First-principles data

- CaAsP$_{2}$ [P$\bar{1}$], (010) facet: r²SCAN VBM depth below vacuum 3.80 eV
- Gd$_{2}$Sn$_{2}$O$_{7}$ [Fd$\bar{3}$m], (110) facet: r²SCAN VBM depth below vacuum 4.93 eV
- K$_{2}$GeTe$_{4}$ [P2$_{1}$/c], (100) facet: r2SCAN+rVV10 VBM depth below vacuum 4.73 eV
- In$_{2}$BiP [I$\bar{4}$2d], (110) facet: r²SCAN VBM depth below vacuum 4.77 eV
- ZnIn$_{2}$GeN$_{4}$ [Pc], (010) facet: r2SCAN+rVV10 VBM depth below vacuum 5.31 eV
- Al$_{2}$SeS$_{2}$ [Cc], (010) facet: r²SCAN VBM depth below vacuum 5.84 eV
- DyCuOSe [P4/nmm], (102) facet: r²SCAN (remark: 4f levels left out) VBM depth below vacuum 3.97 eV
- Sr4RuO6 [R-3c], (11-20) surface: r²SCAN VBM depth below vacuum 2.18 eV
- Bi$_{2}$TiO$_{5}$ [Cmc2$_{1}$], (310) facet: r²SCAN VBM depth below vacuum 7.01 eV
- RbNdS2 [R-3m], (10-14) surface: r2SCAN+rVV10 (remark: 4f levels left out) VBM depth below vacuum 4.79 eV
- CaFe2O4-type CaCo$_{2}$O$_{4}$, (100) facet, spin-unpolarized: r²SCAN VBM depth below vacuum 1.78 eV
- Cu$_{9}$Al$_{27}$BiAs$_{17}$Se$_{18}$ [Pmm2], (100) facet: r²SCAN VBM depth below vacuum 4.80 eV
- KZnInSe3 [Cmcm], (130) surface: r²SCAN VBM depth below vacuum 5.35 eV
- SiN2 [Pa-3], (100) surface: r²SCAN VBM depth below vacuum 6.10 eV
- Sr$_{5}$O$_{4}$ [I4/m], (001) facet: r²SCAN VBM depth below vacuum 2.29 eV
- NaHoTe$_{2}$ [R$\bar{3}$m], (10$\bar{1}$4) facet: r2SCAN+rVV10 (remark: 4f levels left out) VBM depth below vacuum 5.06 eV
- MgMo$_{3}$S$_{4}$ [P$\bar{1}$], (010) facet: r2SCAN+rVV10 VBM depth below vacuum 4.91 eV
- Li$_{5}$Cu$_{2}$Ni$_{3}$O$_{10}$ [P$\bar{1}$], (111) facet: r²SCAN VBM depth below vacuum 5.33 eV
- MnSc$_{2}$O$_{4}$ [Fd$\bar{3}$m], (100) facet: r2SCAN+U VBM depth below vacuum 4.59 eV
- K$_{2}$Hf(BO$_{3}$)$_{2}$ [R$\bar{3}$m], (0001) facet: r²SCAN VBM depth below vacuum 3.86 eV
- Ba2Si [Pnma], (001) surface: r2SCAN+rVV10 VBM depth below vacuum 2.07 eV
- SrLuCuSe$_{3}$ [Cmcm], (130) facet: r²SCAN VBM depth below vacuum 4.29 eV
- Mg$_{5}$CdS$_{6}$ [C2/m], (10$\bar{1}$) facet: r²SCAN VBM depth below vacuum 5.50 eV
- Ga$_{2}$SeS [P$\bar{3}$m1], (0001) facet: r2SCAN+D4 VBM depth below vacuum 6.05 eV
- SrIn2O4 [Pnma], (001) surface: r2SCAN+rVV10 VBM depth below vacuum 5.60 eV
- Mg2VO3 [P-3m1], (10-12) surface: r2SCAN+U VBM depth below vacuum 2.24 eV
- BaCdGeTe$_{4}$ [Ama2], (110) facet: r2SCAN+rVV10 VBM depth below vacuum 5.44 eV
- LiNi$_{2}$O$_{4}$ [Imma], (110) facet: r²SCAN VBM depth below vacuum 6.07 eV
- Li$_{2}$TlBi [Fm$\bar{3}$m], (111) facet: r2SCAN+rVV10 VBM depth below vacuum 3.65 eV
- MgZnO2 [Pna21], (120) surface: r2SCAN+rVV10 VBM depth below vacuum 5.74 eV
- CaHf$_{4}$N$_{6}$ [C2/m], (100) facet: r²SCAN VBM depth below vacuum 1.85 eV
- YAgSe$_{2}$ [P2$_{1}$2$_{1}$2$_{1}$], (001) facet: r²SCAN VBM depth below vacuum 6.04 eV